| Crystal | System | Method | Remark | Result |
|---|---|---|---|---|
| NH3-assisted Si-O hydrolysis step in aqueous etching of SiO2 (modeled by the SiF3-OSiH3 cluster) | 3 further explicit waters, etchant at 1 mol/L, associative path | DLPNO-CCSD(T)/CBS//B3LYP-D4 plus ωB97M-V/SMD solvation | this method missed its lab check | free energy of the adduct INT4 relative to the isolated reactants at 25 °C 24.7 kJ/mol; relative free energy of the product complex (PC) at 25 °C, with the sum of the isolated reactants set to zero -18.4 kJ/mol |
| Si–N bond cleavage in SiH(NH2)2-NHSiH3 (H-rich nitride or polysilazane model cluster) via acidic hydrolysis with aqueous H3O⁺ | 3 further explicit waters, etchant at 1 mol/L, associative path | LC-ωPBE-D3(BJ)/SMD//B3LYP-D4 | this method missed its lab check | free energy of the adduct INT4 relative to the isolated reactants at 25 °C -40.5 kJ/mol; G(TS5) − G(separated reactants) at 25 °C for the step with 3 H transfers -19.7 kJ/mol; ΔG of the fifth intermediate (adduct) vs. separated reactants at 25 °C -89.8 kJ/mol; relative free energy of TS6 (Si-N scission, 25 °C, isolated reactants = 0) -69.7 kJ/mol; relative free energy of the product complex (PC) at 25 °C, with the sum of the isolated reactants set to zero -107.4 kJ/mol |
| Si–N bond cleavage by aqueous OH⁻ in the silicon nitride cluster model SiF3-NH2 | 3 further explicit waters, etchant at 1 mol/L, associative path | ωB97M-V/SMD//B3LYP-D4 | this method missed its lab check | free energy of the adduct INT4 relative to the isolated reactants at 25 °C -66.4 kJ/mol; free-energy difference at 25 °C (fifth transition state, with Si–N cleavage, minus separated reactants) -53.1 kJ/mol; relative free energy of the product complex (PC) at 25 °C, with the sum of the isolated reactants set to zero -106.5 kJ/mol |
| Si-N bond scission by aqueous HF in Si(NH2)2F-NHSiH3 (a model cluster for Si3N4) | 2 further explicit waters, etchant at 1 mol/L, associative path | DLPNO-CCSD(T)/CBS//B3LYP-D4 plus ωB97M-V/SMD solvation | this method missed its lab check | free energy of the adduct INT4 relative to the isolated reactants at 25 °C -41.8 kJ/mol; relative free energy of the product complex (PC) at 25 °C, with the sum of the isolated reactants set to zero -104.4 kJ/mol |
| the aqueous cleavage of the Si-N bond of SiF3-NHSiH3 (a cluster model of silicon nitride) by water (helped by H3PO4) | 3 further explicit waters, etchant at 1 mol/L, associative path | r2SCAN-D4/SMD//B3LYP-D4 | this method missed its lab check | free energy of the adduct INT4 relative to the isolated reactants at 25 °C -38.3 kJ/mol; free-energy difference at 25 °C (fifth transition state, with Si–O cleavage, minus separated reactants) 2.2 kJ/mol; ΔG of the fifth intermediate (adduct) vs. separated reactants at 25 °C -14.2 kJ/mol; relative free energy of the product complex (PC) at 25 °C, with the sum of the isolated reactants set to zero -28.1 kJ/mol |
| H2SO4-assisted hydrolysis of the Si–N bond in the silicon nitride cluster model Si(NH2)2(OH)-NHSiH3 in aqueous solution | 3 further explicit waters, etchant at 1 mol/L, its parts already together, associative path | LC-ωPBE-D3(BJ)/SMD//B3LYP-D4 | this method missed its lab check | free energy of the adduct INT4 relative to the isolated reactants at 25 °C -62.1 kJ/mol; free-energy difference at 25 °C (fifth transition state, with Si–N cleavage, minus separated reactants) -39.5 kJ/mol; relative free energy of the product complex (PC) at 25 °C, with the sum of the isolated reactants set to zero -138.9 kJ/mol |
| Si-N bond-breaking reaction of the SiON model cluster Si(OSiH3)(NH2)2-NHSiH3 by acid hydrolysis with H3O⁺ as the aqueous etchant | 3 further explicit waters, etchant at 1 mol/L, associative path | PBE0-D3(BJ)/SMD//B3LYP-D4 | this method missed its lab check | free energy of the adduct INT4 relative to the isolated reactants at 25 °C -30.1 kJ/mol; G(TS5) − G(separated reactants) at 25 °C for the step with 3 H transfers -16.3 kJ/mol; ΔG of the fifth intermediate (adduct) vs. separated reactants at 25 °C -70.1 kJ/mol; relative free energy of TS6 (Si-N scission, 25 °C, isolated reactants = 0) -48.5 kJ/mol; relative free energy of the product complex (PC) at 25 °C, with the sum of the isolated reactants set to zero -94.8 kJ/mol |
| H3PO4-assisted hydrolysis of the Si–O bond in the silicon oxynitride cluster model Si(NH2)2(OH)-OSiH3 in aqueous solution | 3 further explicit waters, etchant at 1 mol/L, associative path | ωB97M-V/SMD//B3LYP-D4 | this method missed its lab check | free energy of the adduct INT4 relative to the isolated reactants at 25 °C -44.9 kJ/mol; free-energy difference at 25 °C (fifth transition state, with Si–O cleavage, minus separated reactants) -21.6 kJ/mol; ΔG of the fifth intermediate (adduct) vs. separated reactants at 25 °C -51.7 kJ/mol; Gibbs energy of the sixth transition state relative to the separated reactants (Si-O forms, 25 °C) -7.9 kJ/mol; free energy of the sixth intermediate, an adduct, with respect to the isolated reactants at 25 °C -36.8 kJ/mol; free energy of the seventh intermediate, an adduct, with respect to the isolated reactants at 25 °C -28.4 kJ/mol |